A top Mg atom (originally bonded to 5 Cl) carrying 1 SCH3 (the surface has 1 Cl fewer) on MgCl2(10-14) (1.56 nm² cell) was studied in r²SCAN+rVV10, where its Bader charge q of the magnesium atom equals 1.73 e, its total net charge on the ligands (Bader) equals -0.83 e, its displacement of the Mg atom away from the surface equals 0.00 Å, its bond length from the Mg atom to its nearest bonded surface atom equals 2.38 Å and its remaining back-bond count of the Mg atom to the surface equals 4. Within r²SCAN+rVV10, a top Mg atom (originally bonded to 5 F) carrying 2 Me2amd (the surface has 2 F fewer; Me2amd = N,N'-dimethylacetamidinate) on MgF₂ (110) surface (1.58 nm^2 surface supercell) (remark: a state may be metastable; crowded by its periodic images) is found to have a Bader charge q of the magnesium atom of 1.78 e, a total net charge on the ligands (Bader) of -1.68 e, a displacement of the Mg atom away from the surface of 0.50 Å, a bond length from the Mg atom to its nearest bonded surface atom of 1.99 Å and a remaining back-bond count of the Mg atom to the surface of 5.